Computed values

## MnRh6Al5 (Cmmm)
r2SCAN results
average QTAIM atomic volume of Mn: 9.9 Å3
average QTAIM atomic volume of Rh: 20.7 Å3
average QTAIM atomic volume of Al: 5.2 Å3

## Pd3NiTiZr2As4 (Pm)
r2SCAN results
average QTAIM atomic volume of Zr: 13.8 Å3
average QTAIM atomic volume of Ti: 10.5 Å3
average QTAIM atomic volume of Ni: 13.3 Å3
average QTAIM atomic volume of Pd: 18.2 Å3
average QTAIM atomic volume of As: 20.6 Å3

## MnRh2Pt (P4/mmm)
r2SCAN results
average QTAIM atomic volume of Mn: 9.7 Å3
average QTAIM atomic volume of Rh: 14.8 Å3
average QTAIM atomic volume of Pt: 17.2 Å3

## ZnFr3Br5 (I4/mcm)
r2SCAN+rVV10 results
average QTAIM atomic volume of Fr: 43.5 Å3
average QTAIM atomic volume of Zn: 13.5 Å3
average QTAIM atomic volume of Br: 42.2 Å3

## AlZnLa (Imma)
r2SCAN results
average QTAIM atomic volume of La: 23.5 Å3
average QTAIM atomic volume of Zn: 20.7 Å3
average QTAIM atomic volume of Al: 20.4 Å3

## NbP (I41md)
r2SCAN results
average QTAIM atomic volume of Nb: 13.9 Å3
average QTAIM atomic volume of P: 18.0 Å3

## AuY4SeS2 (P2/m)
r2SCAN results
average QTAIM atomic volume of Y: 15.6 Å3
average QTAIM atomic volume of Au: 35.0 Å3
average QTAIM atomic volume of Se: 31.3 Å3
average QTAIM atomic volume of S: 28.0 Å3

## GaZnSb2 (I-42d)
r2SCAN+rVV10 results
average QTAIM atomic volume of Zn: 18.9 Å3
average QTAIM atomic volume of Ga: 20.9 Å3
average QTAIM atomic volume of Sb: 35.6 Å3

## RbNiRhCl6 (P312)
r2SCAN+U+rVV10 results
average QTAIM atomic volume of Rb: 28.3 Å3
average QTAIM atomic volume of Ni: 10.1 Å3
average QTAIM atomic volume of Rh: 13.1 Å3
average QTAIM atomic volume of Cl: 27.9 Å3

## MgCs2Br3Cl (Immm)
r2SCAN+rVV10 results
average QTAIM atomic volume of Cs: 37.9 Å3
average QTAIM atomic volume of Mg: 5.9 Å3
average QTAIM atomic volume of Br: 40.3 Å3
average QTAIM atomic volume of Cl: 30.8 Å3

## Si3PH9 (P21/c)
r2SCAN+rVV10 results
average QTAIM atomic volume of Si: 7.1 Å3
average QTAIM atomic volume of P: 33.6 Å3
average QTAIM atomic volume of H: 13.4 Å3

## Bi2Al4O9 (Pbam)
r2SCAN results
average QTAIM atomic volume of Bi: 19.5 Å3
average QTAIM atomic volume of Al: 3.4 Å3
average QTAIM atomic volume of O: 14.1 Å3

## La12Ni6Bi (Im-3)
r2SCAN results
average QTAIM atomic volume of La: 29.0 Å3
average QTAIM atomic volume of Ni: 23.3 Å3
average QTAIM atomic volume of Bi: 49.1 Å3

## In2Sr3Si2 (Immm)
r2SCAN results
average QTAIM atomic volume of Sr: 22.1 Å3
average QTAIM atomic volume of In: 32.5 Å3
average QTAIM atomic volume of Si: 40.0 Å3

## Al2S3 (C2/m)
r2SCAN results
average QTAIM atomic volume of Al: 4.7 Å3
average QTAIM atomic volume of S: 26.9 Å3

## C2H4LiNaO5 (P-1)
r2SCAN+rVV10 results
average QTAIM atomic volume of Na: 8.2 Å3
average QTAIM atomic volume of Li: 3.0 Å3
average QTAIM atomic volume of H: 4.2 Å3
average QTAIM atomic volume of C: 6.2 Å3
average QTAIM atomic volume of O: 17.9 Å3